{"compound": "monoclinic CoCu4", "space_group": "C2/m", "method": "GGA-PBEsol", "cell parameter a [angstrom]": 8.337, "b-axis lattice constant [angstrom]": 2.472, "c [angstrom]": 6.167, "density [g cm⁻³]": 9.335, "mean distance to the closest neighbouring atom [angstrom]": 2.472, "conventional-cell β [degrees]": 118.8}
{"compound": "trigonal GeSi5C5Sn", "space_group": "P3m1", "system": "point defect Al_Si (site 1 of 5), 1 of 20 replaced", "method": "GGA-PBE", "cell parameter a [angstrom]": 3.266, "c [angstrom]": 16.80, "average of the 4 shortest interatomic distances from the doping site [angstrom]": 2.030, "relative change in volume per atom [%]": 0.692}
{"compound": "trigonal MgZn3S2Se2", "space_group": "P3m1", "system": "point defect Cd_Zn (next to 4 Se), 1 of 12 replaced", "method": "GGA-PBEsol", "cell parameter a [angstrom]": 3.946, "c [angstrom]": 13.04, "average of the 4 shortest interatomic distances from the doping site [angstrom]": 2.579, "relative change in volume per atom [%]": 1.581}
{"compound": "antiferrodistortive SrTiO3", "system": "point defect Ni_Ti, 1 of 8 replaced", "method": "GGA-PBEsol", "cell parameter a [angstrom]": 5.471, "c [angstrom]": 7.772, "average of the 6 shortest interatomic distances from the doping site [angstrom]": 1.897, "relative change in volume per atom [%]": -1.468}
{"compound": "trigonal BaHfS3", "space_group": "P3m1", "method": "GGA-PBEsol", "cell parameter a [angstrom]": 4.433, "c [angstrom]": 7.176, "density [g cm⁻³]": 5.602, "mean distance to the closest neighbouring atom [angstrom]": 2.642, "smallest interatomic separation [angstrom]": 2.373}
{"compound": "trigonal InGa3S4", "space_group": "P3m1", "system": "point defect P_S (site 2 of 4), 1 of 16 replaced", "method": "r²SCAN+D3(BJ)", "cell parameter a [angstrom]": 3.666, "c [angstrom]": 15.43, "average of the 3 shortest interatomic distances from the doping site [angstrom]": 2.306, "relative change in volume per atom [%]": -0.418}
{"compound": "monoclinic RuNiSi", "space_group": "Pm", "system": "point defect Al_Ni (site 4 of 4), 1 of 8 replaced", "method": "GGA-PBEsol", "cell parameter a [angstrom]": 5.027, "b-axis lattice constant [angstrom]": 3.830, "c [angstrom]": 7.476, "average of the 13 shortest interatomic distances from the doping site [angstrom]": 2.651, "relative change in volume per atom [%]": 1.373}
{"compound": "Mg2Pr", "space_group": "Fd-3m", "method": "GGA-PBE", "cell parameter a [angstrom]": 8.733, "experiment": "a = 8.689 Å (Cu2Mg type)"}
{"compound": "trigonal MoVSeTe3", "space_group": "P3m1", "method": "r²SCAN+D3(BJ)", "cell parameter a [angstrom]": 3.512, "c [angstrom]": 13.60}
{"compound": "SnSi7", "space_group": "P-43m", "system": "P substituting for Si (next to 4 Si), 1 in 28", "method": "GGA-PBE", "cell parameter a [angstrom]": 5.600, "average of the 4 shortest interatomic distances from the doping site [angstrom]": 2.374, "relative change in volume per atom [%]": -0.691}
{"compound": "cubic TiNbRu2", "space_group": "Fm-3m", "system": "point defect Mo_Ti, 25% Mo doping", "method": "GGA-PBE", "cell parameter a [angstrom]": 6.260, "average of the 8 shortest interatomic distances from the doping site [angstrom]": 2.762, "relative change in volume per atom [%]": 0.191}
{"compound": "cubic PdAs2", "space_group": "Pa-3", "system": "point defect Pt_Pd, 1 of 8 replaced", "method": "r²SCAN", "cell parameter a [angstrom]": 6.026, "average of the 6 shortest interatomic distances from the doping site [angstrom]": 2.513, "relative change in volume per atom [%]": -0.112}
{"compound": "hexagonal La4MgOS6", "space_group": "P6_3mc", "system": "point defect Cu_Mg, 1 of 4 replaced", "method": "GGA-PBE", "cell parameter a [angstrom]": 9.514, "c [angstrom]": 6.875, "average of the 6 shortest interatomic distances from the doping site [angstrom]": 2.734, "relative change in volume per atom [%]": -0.296}
{"compound": "diamond cubic Si", "system": "point defect P_Si, 1.85% P doping", "method": "GGA-PBEsol", "cell parameter a [angstrom]": 5.426, "average of the 4 shortest interatomic distances from the doping site [angstrom]": 2.345, "relative change in volume per atom [%]": -0.491}
{"compound": "rhombohedral Zn2SSe", "space_group": "R3m", "system": "point defect In_Zn (next to 3 S and 1 Se), 1 of 14 replaced", "method": "GGA-PBEsol", "cell parameter a [angstrom]": 3.939, "c [angstrom]": 19.12, "average of the 4 shortest interatomic distances from the doping site [angstrom]": 2.658, "relative change in volume per atom [%]": 3.081}
{"compound": "monoclinic NbW3S4Se4", "space_group": "Pm", "method": "PBE+D3(BJ)", "cell parameter a [angstrom]": 5.625, "b-axis lattice constant [angstrom]": 3.255, "c [angstrom]": 12.39}